Compound  Space group  Functional  Result
C2H10Co2F4N2O6P2  C2/c  r²SCAN+rVV10  effective hole mass for density of states calculations 16 m0; valence-band effective DOS at 300 K 1.6e+21 cm⁻³; energy separation to the next valence band of the same spin 0.00 eV
C₁₅H₁₀AgN₅O₄  P2₁, no. 4  r²SCAN+rVV10  effective hole mass for density of states calculations 8.5 m0; valence-band effective DOS at 300 K 6.2e+20 cm⁻³; energy separation between the two highest valence bands 0.00 eV
GePS  Pnna, no. 52  r²SCAN+rVV10  effective hole mass for density of states calculations 1.1 m0; valence-band effective DOS at 300 K 2.9e+19 cm⁻³; energy separation between the two highest valence bands 0.07 eV
GdPSe2S2  P-1  r²SCAN+rVV10  effective hole mass for density of states calculations 3.1 m0; valence-band effective DOS at 300 K 1.3e+20 cm⁻³; energy separation to the next valence band of the same spin 0.08 eV
Na2SrP2S6·8H2O  C2/c  r²SCAN+rVV10  effective hole mass for density of states calculations 9.0 m0; valence-band effective DOS at 300 K 6.8e+20 cm⁻³; energy separation between the two highest valence bands 0.00 eV
Zn2(O2)F4  C2/m  r²SCAN+rVV10  effective hole mass for density of states calculations 13 m0; valence-band effective DOS at 300 K 1.2e+21 cm⁻³; energy separation to the next valence band of the same spin 0.16 eV
DyPoBr  Pmmn, no. 59  r²SCAN+rVV10  effective hole mass for density of states calculations 0.76 m0; valence-band effective DOS at 300 K 1.7e+19 cm⁻³; energy separation between the two highest valence bands 0.71 eV
SnON  C2/m, no. 12  r²SCAN+rVV10  effective hole mass for density of states calculations 2.4 m0; valence-band effective DOS at 300 K 9.3e+19 cm⁻³; energy separation between the two highest valence bands 0.58 eV
In₂(BF₄)F  Cm, no. 8  r²SCAN+rVV10  effective hole mass for density of states calculations 4.2 m0; valence-band effective DOS at 300 K 2.1e+20 cm⁻³; energy separation between the two highest valence bands 2.72 eV
CuAsSe₂  Pnma, no. 62  r²SCAN+rVV10  effective hole mass for density of states calculations 1.5 m0; valence-band effective DOS at 300 K 4.4e+19 cm⁻³; energy separation between the two highest valence bands 0.00 eV
Nd2B6O10(OH)4·H2O  C2/c  r²SCAN+rVV10  effective hole mass for density of states calculations 7.5 m0; valence-band effective DOS at 300 K 5.2e+20 cm⁻³; energy separation between the two highest valence bands 0.00 eV
Ra(NH3)2(BH4)2  Pnc2  r²SCAN+rVV10  effective hole mass for density of states calculations 9.5 m0; valence-band effective DOS at 300 K 7.4e+20 cm⁻³; energy separation between the two highest valence bands 0.00 eV
C₆H₁₆Ag₂Br₄N₂  P2₁/c, no. 14  r²SCAN+rVV10  effective hole mass for density of states calculations 6.3 m0; valence-band effective DOS at 300 K 4e+20 cm⁻³; energy separation between the two highest valence bands 0.00 eV
TlOH  P2₁, no. 4  r²SCAN+rVV10  effective hole mass for density of states calculations 0.93 m0; valence-band effective DOS at 300 K 2.2e+19 cm⁻³; energy separation between the two highest valence bands 1.84 eV
CuZnCl4  P-1  r²SCAN+rVV10  effective hole mass for density of states calculations 4.7 m0; valence-band effective DOS at 300 K 2.6e+20 cm⁻³; energy separation to the next valence band of the same spin 0.14 eV
C₆H₅N₂NaO₆  C2, no. 5  r²SCAN+rVV10  effective hole mass for density of states calculations 6.8 m0; valence-band effective DOS at 300 K 4.5e+20 cm⁻³; energy separation between the two highest valence bands 0.00 eV
Pb₃O₂(TeO₃)  Cmc2₁, no. 36  r²SCAN+rVV10  effective hole mass for density of states calculations 4.1 m0; valence-band effective DOS at 300 K 2.1e+20 cm⁻³; energy separation between the two highest valence bands 0.22 eV
GeO₂N  Pm, no. 6  r²SCAN+rVV10  effective hole mass for density of states calculations 5.6 m0; valence-band effective DOS at 300 K 3.3e+20 cm⁻³; energy separation between the two highest valence bands 0.22 eV
VTe₃  P2₁/c, no. 14  r²SCAN+rVV10  effective hole mass for density of states calculations 7.1 m0; valence-band effective DOS at 300 K 4.7e+20 cm⁻³; energy separation to the next valence band of the same spin 0.00 eV
CaSb₂F₁₂  C2, no. 5  r²SCAN+rVV10  effective hole mass for density of states calculations 17 m0; valence-band effective DOS at 300 K 1.8e+21 cm⁻³; energy separation between the two highest valence bands 0.00 eV
C₅H₃CdN₅O₂  P2₁/c, no. 14  r²SCAN+rVV10  effective hole mass for density of states calculations 6.6 m0; valence-band effective DOS at 300 K 4.2e+20 cm⁻³; energy separation between the two highest valence bands 0.00 eV
ordered In₀.₅Ga₀.₅F₂  C2/c, no. 15  r²SCAN+rVV10  effective hole mass for density of states calculations 2.4 m0; valence-band effective DOS at 300 K 9e+19 cm⁻³; energy separation between the two highest valence bands 1.26 eV
AgAuF₄  Immm, no. 71  r²SCAN+rVV10  effective hole mass for density of states calculations 10 m0; valence-band effective DOS at 300 K 8.2e+20 cm⁻³; energy separation between the two highest valence bands 0.09 eV
Ni2(SeO3)(SeO4)  Cm  r²SCAN+U+rVV10  effective hole mass for density of states calculations 7.6 m0; valence-band effective DOS at 300 K 5.2e+20 cm⁻³; energy separation to the next valence band of the same spin 0.03 eV